chalcopyrite copper aluminium ditelluride, lithium atom occupying a copper lattice site (LiCu), 1/8 substitution | PBEsol+D3(BJ) (remark: doubtful: it includes the strain energy of another functional's geometry) | ΔE_sub -1.52 eV
AlB2-type scandium diboride, antimony atom occupying a scandium lattice site (SbSc), 1/8 substitution | SCAN+rVV10 (remark: doubtful: it includes the strain energy of another functional's geometry) | ΔE_sub 5.35 eV
wurtzite-stannite CZGeS (Pmn21), tin atom occupying a germanium lattice site (SnGe), 1/4 substitution | MACE-MPA-0 (machine-learned potential) | ΔE_sub 0.03 eV
monoclinic Ba2BiTaO6, lutetium atom occupying a barium lattice site (LuBa), 1/6 substitution | PET-OMAD-S (machine-learned potential) | ΔE_sub 1.53 eV
zinc aluminate spinel, iridium atom occupying an aluminum lattice site (IrAl), 1/8 substitution | r²SCAN | ΔE_sub 7.01 eV
In2Ti2O7 (C2/m), S substituting for O (2-fold site), 1 in 21 | SOGGA11 (remark: doubtful: it includes the strain energy of another functional's geometry) | ΔE_sub 3.43 eV
L21 HfCo2Al, tantalum atom occupying a hafnium lattice site (TaHf), 1/8 substitution | r²SCAN | ΔE_sub 0.05 eV
Rb2AcOsO6 (Fm-3m), strontium atom occupying a rubidium lattice site (SrRb), 1/8 substitution | SCAN+rVV10 (remark: doubtful: it includes the strain energy of another functional's geometry) | ΔE_sub -2.39 eV
ordered Mg0.375Zn0.625Se0.5Te0.5 (Pm), iodine atom occupying a tellurium lattice site (ITe) (site 3 of 4), 1/8 substitution | HSE06 (remark: doubtful: it includes the strain energy of another functional's geometry) | ΔE_sub 1.50 eV
Y2Co2Zn (P4/mbm), lithium atom occupying a zinc lattice site (LiZn), 1/6 substitution | r2SCAN+rVV10 (remark: doubtful: it includes the strain energy of another functional's geometry) | ΔE_sub -0.70 eV
La2Au3Zn4Ga (P-4m2), aluminum atom occupying a zinc lattice site (AlZn) (site 1 of 3), 1/16 substitution | PET-MAD-S 1.6 (machine-learned potential) | ΔE_sub -0.51 eV
L21 TiCo2Al, platinum atom occupying a titanium lattice site (PtTi), 1/8 substitution | PBEsol | ΔE_sub 1.51 eV
UCo3 (C2/m), nickel atom occupying a cobalt lattice site (NiCo) (site 1 of 3), 1/27 substitution | HSE06 (remark: doubtful: it includes the strain energy of another functional's geometry) | ΔE_sub -0.64 eV
Al6C3N2 (R-3m), Si substituting for C (4-fold site), 1 in 12 | PBEsol+D3(BJ) (remark: doubtful: it includes the strain energy of another functional's geometry) | ΔE_sub 4.26 eV
Hf2Ge (I4/mcm), iridium atom occupying a hafnium lattice site (IrHf), 1/16 substitution | r²SCAN | ΔE_sub 1.32 eV
ordered Cd0.5Zn0.5Te (R3m), copper atom occupying a zinc lattice site (CuZn), 1/7 substitution | r2SCAN+D4 | ΔE_sub 1.39 eV
Ag2TlAlS4 (I-4), Ge substituting for Al, 1 in 4 | r²SCAN | ΔE_sub 2.82 eV
RaHfO3 (Pm-3m), potassium atom occupying a radium lattice site (KRa), 1/8 substitution | r2SCAN+rVV10 (remark: doubtful: it includes the strain energy of another functional's geometry) | ΔE_sub 4.40 eV
ordered In0.2Al0.8P0.2As0.8 (Imm2), silicon atom occupying an aluminum lattice site (SiAl) (site 2 of 4), 1/20 substitution | PBEsol (remark: doubtful) | ΔE_sub 1.53 eV
Ni3Si (Pm-3m), In substituting for Ni, 1 in 24 | SevenNet-0 (machine-learned potential) | ΔE_sub 1.42 eV
BaInSb (Pnma), germanium atom occupying an antimony lattice site (GeSb), 1/8 substitution | r²SCAN | ΔE_sub 0.99 eV
orthorhombic silver aluminium oxide, cadmium atom occupying a silver lattice site (CdAg), 1/8 substitution | optB86b-vdW (remark: doubtful: it includes the strain energy of another functional's geometry) | ΔE_sub -0.84 eV
A15 elemental chromium, vanadium substitutional (14-fold site), 1/32 substitution | HSE06 | ΔE_sub -0.20 eV
delafossite CuInO2 (R-3m), Zr substituting for Cu, 1 in 13 | PBEsol | ΔE_sub -1.36 eV
La2GeI2 (R-3m), As substituting for Ge, 1 in 7 | PET-OMat-S+D3(BJ) (machine-learned potential) | ΔE_sub -1.73 eV
Ca4PBr5 (C2/m), germanium atom occupying a phosphorus lattice site (GeP), 1/4 substitution | BLYP+D3 (remark: doubtful: it includes the strain energy of another functional's geometry) | ΔE_sub 2.76 eV
BaAgSbSe3 (P21/m), bismuth atom occupying an antimony lattice site (BiSb), 1/4 substitution | r2SCAN+SOC (remark: doubtful: it includes the strain energy of another functional's geometry) | ΔE_sub -0.24 eV
mercuric cyanamide (P21/c), arsenic atom occupying a carbon lattice site (AsC), 1/8 substitution | HSE06 (remark: doubtful: it includes the strain energy of another functional's geometry) | ΔE_sub 3.19 eV
Sn5Ge7 (P3), arsenic atom occupying a germanium lattice site (AsGe) (next to 1 Ge and 3 Sn), 1/21 substitution | HSE06 (remark: doubtful) | ΔE_sub 0.14 eV
Li3SrNb4O12 (Im-3), nitrogen atom occupying an oxygen lattice site (NO), 1/24 substitution | HSE06 | ΔE_sub 3.09 eV
Sr2NiCuSb2 (P-6m2), iron atom occupying a nickel lattice site (FeNi), 1/4 substitution | SevenNet-l3i5 (machine-learned potential) | ΔE_sub 0.92 eV
α-tellurium(IV) oxide (P41212), manganese atom occupying a tellurium lattice site (MnTe), 1/16 substitution | HSE06 (remark: doubtful: it includes the strain energy of another functional's geometry) | ΔE_sub -0.27 eV